Compound	Space group	Case	Functional	Remark	Result
CH3C* on Ni/Si-terminated NiSi(111)	-	periodic surface cell of 1.16 square nanometres	rev-vdW-DF2	the surface itself rearranges; at best metastable in rev-vdW-DF2; a forced packing, past saturation	Φ at 11.2 adsorbates per nm² 3.58 eV; q_Bader per adsorbate (average, 11.2 nm⁻²) -1.49 e
adlayer of NO on the Si-terminated (111) surface of C54 TiSi2	-	periodic surface cell of 1.36 square nanometres	rev-vdW-DF2	the surface itself rearranges; at best metastable in rev-vdW-DF2; lies above a mixture of thinner and denser layers in rev-vdW-DF2	Φ at 7.3 adsorbates per nm² 5.59 eV; q_Bader per adsorbate (average, 7.3 nm⁻²) -1.94 e
SiH-covered Si-terminated tetragonal MoSi2(112)	-	periodic surface cell of 1.24 square nanometres	rev-vdW-DF2	lies above a mixture of thinner and denser layers in rev-vdW-DF2	Φ at 2.4 adsorbates per nm² 4.44 eV; q_Bader per adsorbate (average, 2.4 nm⁻²) 0.01 e
cubic Cu	Fm-3m	free-standing (111) slab, 0.62 nm thick,, 3 atomic layers thick, top surface covered by an ordered nitrogen overlayer at 9 atoms nm⁻²	RPBE on rescaled r²SCAN geometries	this method missed its lab check on elements' work functions	average work function of the top and bottom surfaces 5.42 eV
hexagonal TaN	P-6m2	free-standing (0001) slab, 0.72 nm thick,, 5 atomic layers, Ta-terminated on both sides, ordered Cl adlayer of 6.7 atoms/nm² on the top surface	PBEsol on rescaled r²SCAN geometries	this method missed its lab check on elements' work functions	average work function of the top and bottom surfaces 4.64 eV
an adlayer of CHC on Ru(0001)	-	1.02 nm² cell	rev-vdW-DF2	lies above a mixture of thinner and denser layers in rev-vdW-DF2	Φ at 8.8 adsorbates per nm² 3.68 eV; q_Bader per adsorbate (average, 8.8 nm⁻²) -0.56 e
AlCl adlayer on the Al-terminated RuAl (100) facet	-	periodic surface cell of 1.07 square nanometres	rev-vdW-DF2	lies above a mixture of thinner and denser layers in rev-vdW-DF2	Φ at 1.9 adsorbates per nm² 4.05 eV
NH3 adlayer on the Mo(111) surface	-	periodic surface cell of 1.2 square nanometres	rev-vdW-DF2	-	Φ at 0.8 adsorbates per nm² 3.64 eV; q_Bader per adsorbate (average, 0.8 nm⁻²) 0.04 e; Φ at 3.3 adsorbates per nm² 2.56 eV; q_Bader per adsorbate (average, 3.3 nm⁻²) -0.03 e; Φ at 5.8 adsorbates per nm² 2.27 eV; q_Bader per adsorbate (average, 5.8 nm⁻²) -0.10 e
pseudomorphic Re on bare MgO(100)	-	2 monolayers	r²SCAN+rVV10	-	work function 4.52 eV; d_min(first layer–O_sub) 2.28 Å; Bader charge per atom in the first layer -0.07 e; layer-resolved Hirshfeld spin moment per atom of the top layer, absolute value 0.00 Bohr magnetons; d-band center (εd) of the topmost layer relative to EF -0.94 eV
single Pd atom on freestanding graphene containing a C monovacancy at 4% biaxial tension	-	adsorption site, 71-atom periodic sheet	r²SCAN+rVV10	-	work function on the adatom side of the sheet 4.25 eV
adsorbate-free W(110)	-	in-plane supercell area: 0.85 nm2	RPBE//r²SCAN+rVV10	-	work function 4.64 eV
atomic Br adlayer on Si-terminated TaSi2(10-12)	-	periodic surface cell of 1.53 square nanometres	rev-vdW-DF2	-	Φ at 0.7 adsorbates per nm² 4.83 eV; q_Bader per adsorbate (average, 0.7 nm⁻²) -0.57 e; Φ at 2.6 adsorbates per nm² 4.58 eV; q_Bader per adsorbate (average, 2.6 nm⁻²) -0.57 e; Φ at 3.9 adsorbates per nm² 4.47 eV; q_Bader per adsorbate (average, 3.9 nm⁻²) -0.57 e